Relaxed structures from a DFT study of Li on Zn's site at the S core of the 30° Shockley partial in ZnS (F-43m)

They can include metastable forms and reference structures, such as a clean host or a free molecule. Learned potentials proposed many of the starting structures, and made any amorphous part.

The defect in the dipole's cell (LiS288Zn287, charge +1), relaxed in r2SCAN:
576
Lattice="20.4859 -18.6917 0.9476 19.2474 18.6917 -1.1336 0 0 15.2456" pbc="T T T"
Zn 12.671 9.676 -0.463
Zn 25.897 9.755 -0.514
S 12.694 12.035 -0.458
S 25.892 12.069 -0.469
S 21.551 5.832 -0.36
Zn 17.089 6.56 -0.365
Zn 23.728 6.634 -0.417
S 17.094 8.907 -0.396
S 23.711 8.955 -0.432
Zn 19.293 9.697 -0.388
S 19.313 12.036 -0.367
Zn 14.913 12.792 -0.384
Zn 21.512 12.835 -0.393
Zn 21.61 3.505 -0.276
S 21.55 15.169 -0.327
Zn 17.182 15.93 -0.295
S 24.03 -0.401 -0.071
Zn 19.641 0.386 -0.083
Zn 26.157 0.442 -0.1
Li 12.944 0.288 -0.043
S 22.013 -3.502 0.097
Zn 17.588 -2.734 0.109
Zn 24.203 -2.739 0.118
S 15.428 -3.553 0.198
S 28.755 -3.441 0.224
Zn 15.47 -5.86 0.274
Zn 28.74 -5.827 0.309
S 13.29 -6.687 0.401
S 11.081 -9.717 0.49
Zn 30.995 -2.779 0.546
Zn 8.849 -5.871 0.574
S 35.446 -3.55 0.634
Zn 11.046 -2.876 0.589
S 8.83 -3.555 0.667
Zn 4.501 -2.713 0.758
S 31.185 -0.401 0.818
S 37.779 -0.418 0.762
Zn 35.611 0.379 0.811
S 4.582 -0.377 0.863
Zn 2.411 0.411 0.917
Zn 8.848 0.404 0.922
S 35.748 2.708 0.995
Zn 4.816 3.53 1.085
Zn 31.471 3.598 1.124
S 9.269 2.699 1.161
S 31.447 5.892 1.197
Zn 7.111 6.613 1.233
Zn 29.258 0.626 1.324
S 10.915 -0.593 1.384
S 29.256 2.871 1.356
Zn 11.573 3.37 1.382
S 11.544 5.753 1.401
Zn 27.017 6.681 1.366
S 13.772 8.891 1.45
S 27.008 8.986 1.382
Zn 24.795 12.846 1.446
S 18.23 5.807 1.546
S 24.85 5.856 1.487
Zn 13.759 6.529 1.476
Zn 20.419 6.595 1.543
S 20.405 8.928 1.517
Zn 15.979 9.669 1.505
Zn 22.597 9.724 1.479
S 16.006 12.018 1.522
S 22.601 12.052 1.507
Zn 18.214 12.806 1.541
S 16.1 2.678 1.577
S 22.736 2.718 1.639
Zn 18.28 3.469 1.62
Zn 24.884 3.542 1.562
S 18.26 15.147 1.607
Zn 20.467 15.955 1.588
S 20.751 -0.402 1.843
S 27.328 -0.383 1.835
Zn 16.347 0.345 1.814
Zn 22.908 0.395 1.822
S 14.245 -0.505 1.87
S 23.078 -15.947 2.03
S 18.706 -3.516 2.027
S 25.361 -3.486 2.043
Zn 20.885 -2.732 1.996
Zn 18.708 -15.178 2.067
S 18.764 -12.848 2.142
S 25.37 -12.824 2.112
Zn 20.97 -12.054 2.105
S 20.988 -9.72 2.132
Zn 23.193 -8.942 2.127
S 23.188 -6.6 2.098
Zn 18.758 -5.841 2.11
Zn 25.391 -5.839 2.13
Zn 14.372 -2.769 2.132
Zn 27.568 -2.751 2.092
Zn 14.415 -12.055 2.231
S 27.62 -9.724 2.187
Zn 16.594 -8.955 2.19
S 16.571 -6.637 2.183
S 29.852 -6.608 2.232
S 14.398 -9.747 2.28
Zn 29.838 -8.978 2.277
Zn 12.19 -5.997 2.33
Zn 9.967 -8.958 2.411
Zn 32.078 -5.888 2.391
S 12.232 -3.708 2.361
S 9.955 -6.65 2.464
S 32.117 -3.523 2.454
Zn 34.358 -2.777 2.543
Zn 7.748 -2.742 2.581
S 5.554 -3.522 2.656
S 34.491 -0.428 2.707
Zn 32.36 0.424 2.747
Zn 38.874 0.388 2.68
S 1.316 -0.397 2.818
S 7.71 -0.411 2.76
Zn 5.587 0.443 2.812
Zn 34.7 3.519 2.913
S 32.485 2.734 3.014
S 5.906 2.757 2.999
Zn 8.17 3.477 3.065
S 8.209 5.823 3.147
Zn 30.349 6.669 3.119
S 10.453 8.916 3.249
Zn 28.118 3.637 3.275
S 28.141 5.924 3.261
Zn 10.444 6.549 3.286
Zn 12.669 9.67 3.347
Zn 25.899 9.756 3.298
S 25.898 12.072 3.338
S 12.757 2.631 3.366
S 14.899 5.786 3.4
Zn 17.1 6.565 3.444
Zn 23.727 6.632 3.395
S 17.094 8.909 3.415
S 23.712 8.954 3.379
Zn 19.293 9.696 3.423
S 12.693 12.03 3.353
S 19.309 12.034 3.444
Zn 14.911 12.79 3.428
Zn 21.508 12.831 3.421
S 11.021 -0.607 3.505
S 19.434 2.71 3.545
S 26.008 2.746 3.474
Zn 14.96 3.44 3.459
Zn 21.606 3.503 3.533
S 21.549 5.83 3.451
S 21.54 15.164 3.487
Zn 17.18 15.929 3.521
S 24.031 -0.401 3.746
Zn 13.208 0.341 3.709
Zn 19.625 0.385 3.732
Zn 26.157 0.442 3.714
S 17.468 -0.412 3.758
Zn 21.987 -15.165 3.938
S 22.015 -3.502 3.917
Zn 17.6 -2.732 3.932
Zn 24.205 -2.738 3.933
S 19.777 -15.97 3.968
S 22.06 -12.83 4.008
Zn 24.272 -12.05 4.017
S 24.302 -9.706 4.036
Zn 19.885 -8.946 4.041
S 19.869 -6.615 4.021
S 26.527 -6.587 4.046
Zn 22.064 -5.839 4
S 15.44 -3.558 4.048
S 28.755 -3.442 4.035
S 15.48 -12.853 4.131
Zn 17.684 -12.06 4.058
S 17.686 -9.734 4.095
Zn 26.515 -8.945 4.083
Zn 15.47 -5.871 4.1
Zn 28.739 -5.828 4.12
Zn 13.3 -8.994 4.207
S 13.291 -6.692 4.242
Zn 11.072 -2.914 4.195
S 11.081 -9.719 4.305
Zn 8.854 -5.861 4.383
S 35.445 -3.553 4.446
Zn 30.995 -2.779 4.358
S 8.849 -3.54 4.452
Zn 4.49 -2.719 4.577
S 31.186 -0.401 4.631
S 37.779 -0.419 4.583
Zn 8.943 0.368 4.59
Zn 35.61 0.377 4.627
S 4.538 -0.385 4.702
Zn 2.38 0.415 4.747
S 35.747 2.707 4.81
Zn 4.81 3.533 4.906
Zn 31.472 3.602 4.938
S 9.329 2.652 4.957
S 31.448 5.897 5.012
Zn 7.108 6.61 5.045
Zn 29.261 0.629 5.137
S 29.257 2.874 5.169
Zn 11.602 3.367 5.237
S 11.556 5.744 5.205
Zn 27.019 6.688 5.178
S 27.013 8.994 5.193
S 24.851 5.859 5.298
Zn 13.766 6.535 5.295
S 13.773 8.893 5.261
S 20.41 8.933 5.328
Zn 15.982 9.671 5.318
Zn 22.602 9.73 5.29
S 16.008 12.02 5.334
S 22.611 12.058 5.316
Zn 24.806 12.858 5.256
S 16.11 2.696 5.403
Zn 18.299 3.477 5.438
Zn 24.882 3.543 5.374
S 18.235 5.813 5.359
Zn 20.425 6.6 5.355
Zn 18.216 12.807 5.355
S 18.263 15.147 5.421
Zn 20.471 15.953 5.406
S 22.732 2.718 5.45
S 27.331 -0.382 5.647
Zn 16.323 0.367 5.629
Zn 22.897 0.396 5.634
S 14.153 -0.421 5.699
S 20.736 -0.401 5.657
S 23.072 -15.945 5.842
Zn 20.883 -2.731 5.814
Zn 18.707 -15.179 5.883
S 25.367 -12.822 5.924
Zn 20.97 -12.055 5.92
S 20.99 -9.721 5.945
Zn 23.193 -8.942 5.94
S 23.191 -6.6 5.91
Zn 18.757 -5.839 5.928
Zn 25.393 -5.838 5.941
S 18.702 -3.512 5.852
S 25.363 -3.485 5.856
Zn 14.298 -2.743 5.913
Zn 27.57 -2.75 5.903
S 18.765 -12.85 5.956
S 27.62 -9.727 5.995
Zn 16.594 -8.949 6.011
S 16.568 -6.629 6.012
S 29.852 -6.609 6.042
Zn 14.414 -12.045 6.052
S 14.396 -9.735 6.113
Zn 29.837 -8.98 6.087
Zn 12.17 -5.88 6.131
S 12.139 -3.575 6.12
Zn 9.971 -8.937 6.221
Zn 32.078 -5.889 6.202
S 9.959 -6.627 6.272
S 32.117 -3.524 6.266
Zn 34.357 -2.778 6.355
Zn 7.786 -2.707 6.387
S 5.584 -3.51 6.456
S 7.832 -0.386 6.488
S 34.49 -0.429 6.522
Zn 38.878 0.387 6.503
Zn 5.686 0.417 6.58
Zn 32.361 0.426 6.56
S 1.319 -0.399 6.654
Zn 34.7 3.522 6.727
S 5.93 2.747 6.795
S 32.485 2.736 6.827
Zn 8.194 3.452 6.861
S 8.218 5.811 6.943
Zn 30.351 6.687 6.93
Zn 28.119 3.645 7.086
S 28.144 5.933 7.072
Zn 10.448 6.547 7.093
S 10.455 8.916 7.055
Zn 25.901 9.762 7.109
S 25.899 12.077 7.149
S 12.764 2.675 7.197
S 14.907 5.801 7.216
Zn 23.728 6.635 7.207
S 17.101 8.917 7.227
S 23.714 8.957 7.19
Zn 12.67 9.673 7.16
Zn 19.301 9.703 7.235
S 12.694 12.032 7.164
Zn 14.913 12.792 7.24
Zn 21.521 12.839 7.231
S 26.009 2.75 7.284
Zn 14.964 3.456 7.292
Zn 21.606 3.502 7.348
S 21.55 5.83 7.264
Zn 17.109 6.575 7.259
S 19.32 12.041 7.255
S 21.567 15.172 7.297
Zn 17.184 15.929 7.335
S 19.432 2.71 7.362
S 10.942 -0.533 7.453
Zn 19.594 0.382 7.54
Zn 26.158 0.445 7.524
S 17.42 -0.402 7.567
S 24.033 -0.4 7.552
Zn 13.004 0.358 7.603
S 22.017 -3.504 7.728
Zn 17.563 -2.727 7.742
Zn 24.206 -2.738 7.744
S 19.78 -15.971 7.781
Zn 21.99 -15.167 7.755
S 22.061 -12.832 7.822
Zn 24.272 -12.049 7.832
S 24.304 -9.707 7.848
S 19.872 -6.616 7.832
Zn 22.066 -5.84 7.812
S 15.381 -3.507 7.845
S 28.756 -3.441 7.846
S 15.481 -12.85 7.946
Zn 17.687 -12.06 7.871
S 17.691 -9.735 7.907
Zn 19.889 -8.947 7.854
Zn 26.516 -8.943 7.891
S 26.528 -6.586 7.856
Zn 15.447 -5.827 7.91
Zn 28.74 -5.826 7.93
Zn 13.286 -8.928 8.019
Zn 11.03 -2.713 8.047
S 11.081 -9.699 8.116
S 13.254 -6.613 8.053
Zn 8.854 -5.844 8.193
Zn 30.995 -2.778 8.169
S 35.447 -3.551 8.259
S 8.846 -3.536 8.263
Zn 4.524 -2.712 8.382
S 31.184 -0.4 8.441
S 37.78 -0.42 8.401
Zn 9.105 0.378 8.421
Zn 35.612 0.377 8.44
S 4.625 -0.377 8.502
Zn 2.447 0.407 8.555
S 35.751 2.705 8.62
Zn 4.831 3.522 8.705
Zn 31.472 3.609 8.748
S 9.319 2.704 8.783
S 31.448 5.905 8.821
Zn 7.114 6.612 8.839
Zn 29.26 0.634 8.946
S 29.257 2.879 8.979
S 11.558 5.772 9.018
Zn 27.021 6.695 8.989
S 27.016 9.001 9.005
Zn 11.581 3.397 9.06
S 24.854 5.863 9.11
Zn 13.77 6.545 9.113
S 13.778 8.903 9.074
S 20.415 8.937 9.139
Zn 15.987 9.678 9.13
Zn 22.607 9.736 9.102
S 16.014 12.026 9.145
S 22.62 12.065 9.129
Zn 24.817 12.87 9.068
S 16.108 2.702 9.223
Zn 24.884 3.547 9.185
S 18.238 5.816 9.173
Zn 20.427 6.604 9.168
Zn 18.223 12.811 9.165
S 18.276 15.152 9.231
Zn 20.487 15.956 9.213
S 22.735 2.72 9.262
Zn 18.297 3.479 9.258
S 20.739 -0.402 9.449
Zn 22.898 0.396 9.437
S 14.108 -0.396 9.535
S 27.331 -0.38 9.457
Zn 16.284 0.373 9.466
S 23.091 -15.949 9.649
S 18.69 -3.511 9.647
Zn 20.873 -2.732 9.618
Zn 18.711 -15.181 9.696
S 25.375 -12.828 9.731
Zn 20.974 -12.056 9.734
S 23.194 -6.601 9.722
Zn 18.751 -5.837 9.732
S 25.365 -3.485 9.667
Zn 27.572 -2.749 9.715
S 18.769 -12.852 9.767
S 20.994 -9.722 9.756
S 27.622 -9.724 9.8
Zn 16.591 -8.939 9.813
Zn 23.197 -8.943 9.753
S 16.56 -6.62 9.804
Zn 25.395 -5.839 9.753
Zn 14.261 -2.71 9.753
Zn 14.41 -12.026 9.857
S 14.388 -9.713 9.91
Zn 29.838 -8.975 9.893
S 29.852 -6.605 9.851
Zn 9.973 -8.921 10.034
Zn 32.079 -5.886 10.013
Zn 12.142 -5.799 9.964
S 12.079 -3.485 9.981
S 9.954 -6.611 10.088
S 32.117 -3.522 10.077
Zn 34.357 -2.777 10.166
Zn 7.818 -2.706 10.198
S 5.606 -3.497 10.274
S 7.95 -0.375 10.314
S 34.487 -0.428 10.332
Zn 38.9 0.386 10.309
Zn 5.775 0.415 10.395
Zn 32.358 0.427 10.369
S 1.347 -0.396 10.453
Zn 34.7 3.522 10.533
S 5.937 2.75 10.606
S 32.485 2.737 10.635
Zn 8.182 3.5 10.668
Zn 30.351 6.689 10.741
S 8.214 5.849 10.752
Zn 28.119 3.646 10.897
S 28.145 5.934 10.883
Zn 10.446 6.573 10.902
S 10.455 8.937 10.865
Zn 25.903 9.767 10.922
S 12.735 2.661 11.004
S 14.902 5.794 11.029
Zn 23.731 6.639 11.018
S 17.101 8.916 11.038
S 23.716 8.961 11.002
Zn 12.673 9.68 10.973
Zn 19.3 9.704 11.046
S 12.696 12.038 10.976
S 25.902 12.082 10.966
Zn 21.523 12.841 11.041
S 26.01 2.751 11.095
Zn 14.938 3.441 11.111
S 21.554 5.835 11.075
Zn 17.102 6.571 11.072
S 19.322 12.042 11.067
Zn 14.916 12.795 11.051
S 21.573 15.175 11.108
Zn 17.186 15.931 11.141
S 19.439 2.714 11.175
Zn 21.61 3.507 11.16
S 17.463 -0.406 11.35
Zn 19.62 0.386 11.339
Zn 26.157 0.445 11.333
S 24.031 -0.399 11.359
S 22.014 -3.502 11.532
Zn 17.556 -2.728 11.544
Zn 13.01 0.339 11.484
S 19.791 -15.972 11.591
Zn 22.003 -15.172 11.561
S 22.068 -12.835 11.632
Zn 24.281 -12.054 11.64
S 19.871 -6.616 11.635
Zn 22.065 -5.839 11.62
S 15.383 -3.523 11.642
Zn 24.204 -2.737 11.552
S 15.482 -12.85 11.744
Zn 17.687 -12.059 11.677
S 17.69 -9.734 11.708
S 24.308 -9.71 11.66
Zn 19.889 -8.946 11.661
Zn 26.52 -8.946 11.702
S 26.529 -6.588 11.668
Zn 15.447 -5.833 11.712
Zn 28.741 -5.828 11.742
S 28.756 -3.441 11.658
Zn 13.283 -8.918 11.821
S 11.081 -9.697 11.926
S 13.248 -6.603 11.855
Zn 8.858 -5.837 12.012
Zn 30.995 -2.778 11.98
Zn 11.036 -2.695 11.958
S 8.854 -3.528 12.094
S 35.449 -3.548 12.068
Zn 4.532 -2.708 12.193
S 37.782 -0.418 12.2
Zn 35.613 0.379 12.246
S 4.656 -0.372 12.302
S 31.183 -0.4 12.251
Zn 9.052 0.425 12.251
S 11.092 -0.485 12.398
Zn 2.469 0.405 12.358
S 35.751 2.708 12.427
Zn 4.833 3.52 12.515
S 9.282 2.745 12.586
Zn 31.471 3.603 12.557
S 31.447 5.898 12.629
Zn 7.116 6.617 12.66
Zn 29.257 0.63 12.756
S 29.256 2.875 12.789
S 11.547 5.79 12.819
Zn 27.021 6.692 12.8
S 27.016 8.998 12.816
Zn 11.565 3.409 12.872
S 24.854 5.862 12.921
Zn 13.763 6.542 12.925
S 13.777 8.903 12.885
Zn 15.985 9.675 12.941
Zn 22.604 9.736 12.913
S 22.615 12.065 12.942
Zn 24.811 12.869 12.881
S 16.114 2.698 13.03
Zn 24.886 3.546 12.996
S 18.238 5.82 12.984
Zn 20.426 6.605 12.978
S 20.413 8.938 12.951
S 16.012 12.024 12.956
Zn 18.22 12.81 12.975
S 18.269 15.15 13.04
Zn 20.478 15.956 13.018
S 22.738 2.72 13.073
Zn 18.29 3.483 13.066
Zn 22.904 0.397 13.249
S 14.252 -0.412 13.34
S 20.745 -0.4 13.261
S 27.328 -0.382 13.267
Zn 16.357 0.359 13.26
S 18.698 -3.514 13.447
Zn 20.877 -2.73 13.424
S 23.095 -15.951 13.462
Zn 18.713 -15.18 13.501
S 25.378 -12.83 13.545
Zn 20.974 -12.056 13.54
S 23.191 -6.601 13.531
Zn 18.754 -5.838 13.538
S 25.362 -3.486 13.476
Zn 27.569 -2.751 13.525
S 18.768 -12.85 13.575
S 20.992 -9.721 13.565
S 27.622 -9.72 13.618
Zn 16.594 -8.949 13.618
Zn 23.196 -8.943 13.562
S 16.567 -6.632 13.602
Zn 25.394 -5.84 13.563
Zn 14.302 -2.679 13.566
Zn 14.413 -12.043 13.658
S 14.395 -9.734 13.698
Zn 29.84 -8.974 13.711
S 29.853 -6.604 13.666
Zn 9.974 -8.93 13.847
Zn 32.08 -5.885 13.825
Zn 12.166 -5.836 13.798
S 9.962 -6.621 13.902
S 12.129 -3.532 13.869
S 32.117 -3.521 13.888
Zn 34.358 -2.776 13.976
Zn 7.807 -2.704 14.013
S 5.598 -3.497 14.094
S 34.489 -0.427 14.14
Zn 38.891 0.388 14.11
S 1.336 -0.396 14.243
S 7.915 -0.372 14.183
Zn 5.738 0.414 14.237
Zn 32.359 0.425 14.179
Zn 34.7 3.519 14.343
S 5.922 2.749 14.43
S 32.485 2.734 14.446
Zn 8.167 3.496 14.485
S 8.212 5.843 14.577
Zn 30.349 6.672 14.551
Zn 28.118 3.638 14.708
S 28.141 5.925 14.694
Zn 10.449 6.557 14.719
S 10.455 8.926 14.683
S 12.685 2.65 14.772
S 14.894 5.774 14.836
S 26.008 2.747 14.907
Zn 14.876 3.401 14.89
S 19.441 2.711 14.982
S 17.494 -0.415 15.181
S 19.786 -15.97 15.401
Zn 21.998 -15.169 15.369
S 22.065 -12.833 15.442
Zn 24.278 -12.052 15.448
S 19.868 -6.615 15.447
Zn 22.063 -5.839 15.43
Zn 17.685 -12.061 15.487
S 17.687 -9.736 15.52
S 24.305 -9.708 15.47
Zn 19.886 -8.945 15.472
Zn 26.518 -8.945 15.517
S 26.527 -6.587 15.481
S 15.48 -12.853 15.555
Zn 13.299 -8.988 15.622
